DFT results

With r2SCAN, we obtain for PtSnO4 (P2/m, monoclinic) a frequency of the most intense IR-active phonon of 592 cm⁻¹, a highest infrared intensity among the vibrational modes of 1671 km/mol, a total IR intensity of 4175 km/mol and a frequency of the highest polar LO mode of 748 cm⁻¹.

With r2SCAN, we obtain for ZnAs2 (I4122, tetragonal) a frequency of the most intense IR-active phonon of 194 cm⁻¹, a highest infrared intensity among the vibrational modes of 182 km/mol, a total IR intensity of 487 km/mol and a frequency of the highest polar LO mode of 250 cm⁻¹.

With r2SCAN+U+rVV10 and PBEsol+U, we obtain for TlFeI3 (Pnma, orthorhombic) a frequency of the most intense IR-active phonon of 116 cm⁻¹, a highest infrared intensity among the vibrational modes of 143 km/mol, a total IR intensity of 546 km/mol and a frequency of the highest polar LO mode of 190 cm⁻¹.

Calculations on SrSbF7 (P-1, triclinic) with r2SCAN yield a frequency of the most intense IR-active phonon of 626 cm⁻¹, a highest infrared intensity among the vibrational modes of 326 km/mol, a total IR intensity of 1723 km/mol and a frequency of the highest polar LO mode of 712 cm⁻¹.

With r2SCAN, we obtain for Zr3Pd4Sb4 (I-42m, tetragonal) a frequency of the most intense IR-active phonon of 202 cm⁻¹, a highest infrared intensity among the vibrational modes of 893 km/mol, a total IR intensity of 1623 km/mol and a frequency of the highest polar LO mode of 219 cm⁻¹.

Calculations on MgCoO3 (P-1, triclinic) with r2SCAN+U and HSE06 yield a frequency of the most intense IR-active phonon of 527 cm⁻¹, a highest infrared intensity among the vibrational modes of 1003 km/mol, a total IR intensity of 3493 km/mol and a frequency of the highest polar LO mode of 733 cm⁻¹.

Calculations on LaZnAsO (R-3m, rhombohedral) with r2SCAN yield a frequency of the most intense IR-active phonon of 268 cm⁻¹, a highest infrared intensity among the vibrational modes of 1167 km/mol, a total IR intensity of 3148 km/mol and a frequency of the highest polar LO mode of 525 cm⁻¹.

With r2SCAN+U and HSE06, we obtain for MoO(PO4) (Cc) a frequency of the most intense IR-active phonon of 978 cm⁻¹, a highest infrared intensity among the vibrational modes of 2334 km/mol, a total IR intensity of 8922 km/mol and a frequency of the highest polar LO mode of 1185 cm⁻¹.

With r2SCAN, we obtain for Ba2PdHfO6 (Fm-3m) a frequency of the most intense IR-active phonon of 523 cm⁻¹, a highest infrared intensity among the vibrational modes of 8131 km/mol, a total IR intensity of 13378 km/mol and a frequency of the highest polar LO mode of 693 cm⁻¹.

With r2SCAN+U and HSE06, we obtain for SrLaFeO4 (I4mm, tetragonal) a frequency of the most intense IR-active phonon of 245 cm⁻¹, a highest infrared intensity among the vibrational modes of 2100 km/mol, a total IR intensity of 6750 km/mol and a frequency of the highest polar LO mode of 711 cm⁻¹.

With r2SCAN+rVV10 and r2SCAN, we obtain for Sb2O2(CO3) (Cm) a frequency of the most intense IR-active phonon of 1341 cm⁻¹, a highest infrared intensity among the vibrational modes of 2610 km/mol, a total IR intensity of 9077 km/mol and a frequency of the highest polar LO mode of 1571 cm⁻¹.

Calculations on Ag3InTiSe4 (P-43m, cubic) with r2SCAN+rVV10 and r2SCAN yield a frequency of the most intense IR-active phonon of 303 cm⁻¹, a highest infrared intensity among the vibrational modes of 651 km/mol, a total IR intensity of 1079 km/mol and a frequency of the highest polar LO mode of 313 cm⁻¹.

With r2SCAN, we obtain for TiAuGa (F-43m, cubic) a frequency of the most intense IR-active phonon of 229 cm⁻¹, a highest infrared intensity among the vibrational modes of 541 km/mol, a total IR intensity of 598 km/mol and a frequency of the highest polar LO mode of 245 cm⁻¹.

Calculations on ZnCo2Se4 (Fd-3m, cubic) with r2SCAN yield a frequency of the most intense IR-active phonon of 206 cm⁻¹, a highest infrared intensity among the vibrational modes of 72.9 km/mol, a total IR intensity of 185 km/mol and a frequency of the highest polar LO mode of 304 cm⁻¹.

Calculations on Pt2SnO6 (C2/m, monoclinic) with r2SCAN+rVV10 and r2SCAN yield a frequency of the most intense IR-active phonon of 535 cm⁻¹, a highest infrared intensity among the vibrational modes of 1812 km/mol, a total IR intensity of 4633 km/mol and a frequency of the highest polar LO mode of 644 cm⁻¹.

Calculations on RbLiMoO4 (Cc, monoclinic) with r2SCAN yield a frequency of the most intense IR-active phonon of 840 cm⁻¹, a highest infrared intensity among the vibrational modes of 700 km/mol, a total IR intensity of 3489 km/mol and a frequency of the highest polar LO mode of 934 cm⁻¹.

Calculations on MgSb2S4 (C2/m, monoclinic) with r2SCAN+rVV10 and r2SCAN yield a frequency of the most intense IR-active phonon of 207 cm⁻¹, a highest infrared intensity among the vibrational modes of 1198 km/mol, a total IR intensity of 3614 km/mol and a frequency of the highest polar LO mode of 360 cm⁻¹.

With r2SCAN, we obtain for thortveitite-type Sc2Si2O7 a frequency of the most intense IR-active phonon of 892 cm⁻¹, a highest infrared intensity among the vibrational modes of 2243 km/mol, a total IR intensity of 10855 km/mol and a frequency of the highest polar LO mode of 1226 cm⁻¹.

Calculations on ScSe2 (P-1) with r2SCAN+rVV10 and r2SCAN yield a frequency of the most intense IR-active phonon of 227 cm⁻¹, a highest infrared intensity among the vibrational modes of 601 km/mol, a total IR intensity of 1260 km/mol and a frequency of the highest polar LO mode of 322 cm⁻¹.

With r2SCAN+U+rVV10 and HSE06, we obtain for CdCl2-type NiI2 a frequency of the most intense IR-active phonon of 148 cm⁻¹, a highest infrared intensity among the vibrational modes of 184 km/mol, a total IR intensity of 201 km/mol and a frequency of the highest polar LO mode of 189 cm⁻¹.

Calculations on ZnMoO4 (C2/c, monoclinic) with r2SCAN+rVV10 and r2SCAN yield a frequency of the most intense IR-active phonon of 613 cm⁻¹, a highest infrared intensity among the vibrational modes of 1833 km/mol, a total IR intensity of 5233 km/mol and a frequency of the highest polar LO mode of 940 cm⁻¹.

Calculations on BiSbTe2S (R3m, rhombohedral) with r2SCAN+rVV10 and r2SCAN yield a frequency of the most intense IR-active phonon of 77 cm⁻¹, a highest infrared intensity among the vibrational modes of 2911 km/mol, a total IR intensity of 4599 km/mol and a frequency of the highest polar LO mode of 229 cm⁻¹.

Calculations on Li3VO4·6H2O (R3, rhombohedral) with r2SCAN yield a frequency of the most intense IR-active phonon of 3047 cm⁻¹, a highest infrared intensity among the vibrational modes of 8465 km/mol, a total IR intensity of 39872 km/mol and a frequency of the highest polar LO mode of 3259 cm⁻¹.

With r2SCAN, we obtain for Sr2Bi2O5 (P21/c, monoclinic) a frequency of the most intense IR-active phonon of 194 cm⁻¹, a highest infrared intensity among the vibrational modes of 1218 km/mol, a total IR intensity of 7265 km/mol and a frequency of the highest polar LO mode of 640 cm⁻¹.